Computed values

DFT (PBEsol) gives Al replacing Si at the (114)[1-10] STGB in C11b MoSi2 (one solute atom per 0.81 nm²) (remark: not checked against measurements; the fracture surfaces are metastable) a Δ(2γ_int) per solute atom in the Rice-Wang model, solute at its most stable site on either fracture surface (negative = embrittling) of -0.09 eV.
rev-vdW-DF2 gives Mg impurity at the coincidence-matched Rh(111)/bilayer-graphene heterointerface (one solute atom per 0.81 nm², matched at 13:16 surface cells, rotated by 13.9°, graphene strained by -1.6% and -1.6%) (remark: the same calculation in r2SCAN missed its lab check; an idealized interface, with no sites tried inside the graphene) a Rice-Wang change in cleavage work per impurity atom (negative when embrittling), impurity left on the Rh side of the cleaved interface of -0.12 eV.
DFT (PBEsol) gives interfacial P in the Cu(111)/TaN(111) coincidence cell (rocksalt TaN terminated by Ta) (one solute atom per 0.72 nm², matched at 13:9 surface cells, rotated by 13.9°, TaN strained by -2.3% and -2.3%) (remark: the same calculation in r2SCAN missed its lab check; an idealized interface, with no sites tried inside the TaN; the partner has distorted; the conductor would break within itself first) a Rice-Wang change in cleavage work per impurity atom (negative when embrittling), impurity left on the Cu side of the cleaved interface of 0.25 eV.
DFT (PBEsol) predicts that Cr impurity at the Sigma 11 (113) symmetric tilt boundary about [1-10] in fcc Ir (one solute atom per 0.86 nm²) (remark: only its sign in r2SCAN was checked against measurements) has a Δ(2γ_int) per solute atom in the Rice-Wang model, solute at its most stable site on either fracture surface (negative = embrittling) of -0.07 eV.
DFT (PBEsol) predicts that In at the Σ5 (001) twist grain boundary in fcc Rh (one solute atom per 0.72 nm²) (remark: only its sign in r2SCAN was checked against measurements) has a Δ(2γ_int) per solute atom in the Rice-Wang model, solute at its most stable site on either fracture surface (negative = embrittling) of -0.86 eV.
DFT (PBEsol) predicts that Ca at the Σ5 (210)[001] symmetric tilt grain boundary in bcc Mo (one solute atom per 0.89 nm²) (remark: only its sign in r2SCAN was checked against measurements) has a Δ(2γ_int) per solute atom in the Rice-Wang model, solute at its most stable site on either fracture surface (negative = embrittling) of -3.31 eV.
RPBE predicts that B at the Σ5 (210)[001] symmetric tilt grain boundary in bcc W (one solute atom per 0.90 nm²) (remark: only its sign in r2SCAN was checked against measurements; may depend strongly on the coverage; the fracture surfaces are metastable) has a Δ(2γ_int) per solute atom in the Rice-Wang model, solute at its most stable site on either fracture surface (negative = embrittling) of 0.44 eV.
DFT (r2SCAN) predicts that Si-for-Cu substitution at the metastable form of the commensurate interface of Al-terminated θ-phase CuAl2(001) with N-terminated WC-structured TaN(0001) (one solute atom per 1.08 nm², matched at 3:15 surface cells, rotated by 15°, TaN strained by 0.1% and -3.7%) (remark: this method missed its lab check; an idealized interface, with no sites tried inside the TaN; the clean interface may be only metastable; a lower structure may exist; the fracture surfaces are metastable; a lower, rearranged form isn't counted; may depend strongly on the coverage; the conductor would break within itself first) has a Rice-Wang change in work of separation per solute atom, solute on the CuAl2 fracture surface (negative if embrittling) of 0.68 eV and a change in work of separation per unit area, solute on the CuAl2 fracture surface of 0.10 J m-2.